When orthorhombic Zr₃RhO (space group Cmcm) is calculated with r²SCAN, the κ-weighted median phonon MFP (r2SCAN, BTE, 300 K) is 28.2 nm and the four-phonon contribution to the total scattering rate of heat-carrying phonons at 300 K (BTE, r2SCAN) is 5.2 %.

When cubic BaSrZrSnO₆ (space group F-43m) is calculated with r²SCAN, the bulk modulus K is 165 GPa.